Calculated properties

We ran hybrid DFT (HSE06) on the (11-20) surface of La2Cu2GeSn (P-6m2) (4.4 Å film) (remark: doubtful) and found that its ionization energy is 3.8 eV.
We ran DSH on Ni substituting for Pt (7-fold site) in Nb4Pt5Sn5 (P1) (1 in 10) and found that its calculated maximum bandgap in the neighbourhood of the Fermi energy is 0.985 eV and its calculated energy gap between occupied and unoccupied states is 0.985 eV.
When an Al-on-Zn substitution in LaZnC (C2/m, no. 12) (substitution level 1/8) is calculated with r2SCAN+rVV10, the average DOS within approximately ±0.4 eV of the Fermi level is 0.621 states/eV per atom.
When the (001) surface of Al2O3 (P21/c) (10.1 Å film) is calculated with DFT (r2SCAN), the ionization energy is 7.8 eV.
When FePd6Zn5 (C2/m, no. 12) is calculated with vdW-DF-cx, the average DOS within approximately ±0.4 eV of the Fermi level is 0.428 states/eV per atom, the electron spin polarization in an energy window around E_F is -45.33 % and the maximum local spin moment is 3.155 Bohr magnetons.
We ran DSH on the neutral O vacancy (site 1 of 3) in CaNb2O6 (C2/m, no. 12) (36 atoms per supercell) and found that its calculated maximum bandgap in the neighbourhood of the Fermi energy is 4.175 eV and its calculated energy gap between occupied and unoccupied states is 2.469 eV.
We ran vdW-DF3-opt1 on the (010) surface of YScO4 (Cm, no. 8) (5.3 Å thick film) and found that its ionization energy is 4.2 eV.
We ran r2SCAN+D3(BJ)-ATM on the neutral Fr vacancy in Fr2PdBr6 (Fm-3m, no. 225) (36 atoms per supercell) and found that its calculated maximum bandgap in the neighbourhood of the Fermi energy is 0.910 eV and its calculated energy gap between occupied and unoccupied states is 0.000 eV.
When a Ni-on-Cu substitution in LaYCu2 (Fm-3m, no. 225) (substitution level 1/16) is calculated with hybrid DFT (HSE06), the average DOS within approximately ±0.4 eV of the Fermi level is 0.642 states/eV per atom.
We ran DFT (r2SCAN) on TlAsTe2 (R3m, no. 160) (remark: doubtful) and found that its hole effective mass m_h* harmonically averaged over directions is 0.678 m_e.
When a S-on-As substitution in chalcopyrite ZnSnAs2 (I-42d, no. 122) (substitution level 1/16) is calculated with DFT (r2SCAN), the lattice parameter a is 5.877 angstrom, the unit-cell edge length c is 11.75 angstrom, the avg. dopant–NN distance (4 neighbors) is 2.549 angstrom and the relative change in mean atomic volume is 0.264 %.
When a two-dimensional (2D) nanosheet of BiSBr (P21/m, no. 11) (3L) is calculated with r2SCAN+D3(BJ), the conduction band minimum below the vacuum level is 4.9 eV.
When the neutral Al vacancy (site 2 of 2) in Ga4Al2N3P3 (P2, no. 3) (24 atoms per supercell, pure elements as reference) is calculated with hybrid DFT (HSE06) (remark: doubtful: it includes the strain energy of another functional's geometry), the E_f is 4.0 eV.
When Na2LaYTe2S2 (P2/m, no. 10) is calculated with vdW-DF2 (remark: doubtful), the hole effective mass m_h* harmonically averaged over directions is 0.616 m_e.
When Pt substituting for Ag in AgCu4Bi (F-43m) (1 in 4) is calculated with hybrid DFT (HSE06) (remark: doubtful), the average DOS within approximately ±0.4 eV of the Fermi level is 0.216 states/eV per atom.
We ran DFT (PBEsol) on the neutral Ag vacancy in LaAgGa6 (P4/mmm, no. 123) (32 atoms per supercell) and found that its average DOS within approximately ±0.4 eV of the Fermi level is 0.297 states/eV per atom.
When Cd4LaGd3Pd8 (Pm-3m, no. 221) is calculated with MACE-MPA-0 (machine-learned potential), the cell volume per atom is 20 Å³/atom.
When the (010) surface of Ba2ZnNAs (P21/m, no. 11) (8.3 Å thick film) is calculated with BEEF-vdW, the conduction band minimum below the vacuum level is 2.5 eV.
We ran r2SCAN+D3(BJ) on an I-on-Se substitution (site 3 of 3) in NbMo3S2Se6 (P-6m2, no. 187) (substitution level 1/18) and found that its lattice parameter a is 3.311 angstrom, its unit-cell edge length c is 25.80 angstrom, its avg. dopant–NN distance (3 neighbors) is 2.793 angstrom and its relative change in mean atomic volume is 1.091 %.
When the (11-20) surface of Rb2YScS4 (P-3m1, no. 164) (3.9 Å thick film) is calculated with HISS, the ionization energy is 6.1 eV.
When HfZr3N (Pm-3m, no. 221) is calculated with DFT (r2SCAN), the lattice parameter a is 4.548 angstrom.
We ran DFT (r2SCAN) on Na substituting for Sc (site 1 of 2) in Y3ScO6 (R-3) (1 in 4) and found that its total magnetization of the cell is 2 Bohr magnetons and its maximum local spin moment is 0.200 Bohr magnetons.
When Pb4AtI7 (Cm, no. 8) is calculated with r2SCAN+rVV10, the ρ is 6.245 g/cm³, the ⟨d_NN⟩ is 3.242 angstrom, the lattice parameter a is 29.47 angstrom, the lattice constant b is 4.567 angstrom, the unit-cell edge length c is 7.904 angstrom and the lattice parameter β (conventional cell) is 105.5 deg.
When Sm2O3 (P-3m1) is calculated with DFT (r2SCAN), the average DOS within approximately ±0.2 eV of the Fermi level is 1.709 states/eV per atom, the electron spin polarization in an energy window around E_F is 100 % and the maximum local spin moment is 4.877 Bohr magnetons.
When the (110) surface of Fe2CoGe (F-43m, no. 216) (8.0 Å thick film) is calculated with DFT (PBEsol), the average DOS within approximately ±0.2 eV of the Fermi level is 0.867 states/eV per atom, the electron spin polarization in an energy window around E_F is -32.62 % and the maximum local spin moment is 2.753 Bohr magnetons.
When a neutral Zn vacancy in CaZnSi (P63/mmc) (24-atom cell, from the pure elements) is calculated with r2SCAN-L (remark: doubtful: it includes the strain energy of another functional's geometry), the E_f is 1.6 eV.
We ran DFT (PBEsol) on the (10-10) surface of Zr3Co2PdAl3 (P-62m, no. 189) (6.0 Å thick film) and found that its surface energy per unit area is 2.3 J m⁻².
We ran DFT (r2SCAN) on the (010) surface of ZrMnP (Pnma, no. 62) (5.4 Å thick film) (remark: doubtful) and found that its surface energy per unit area is 2.0 J m⁻².
We ran hybrid DFT (HSE06) on a (100) film of Hf4TiC5 (about 7 Å thick ({310} on the underlying cubic axes), with Ge for the outermost C) and found that its average DOS within approximately ±0.2 eV of the Fermi level is 0.297 states/eV per atom.
When K substituting for Y in YB6 (Pm-3m) (1 in 4) is calculated with N12, the average DOS within approximately ±0.4 eV of the Fermi level is 0.086 states/eV per atom.
We ran hybrid DFT (HSE06) on Ag2CdGeSTe3 (Ama2) and found that its calculated bandgap is 0.5 eV.
When a two-dimensional (2D) nanosheet of Hf2SnSe6 (P-31m, no. 162) (4L) is calculated with HSE12, the calculated bandgap is 1.0 eV.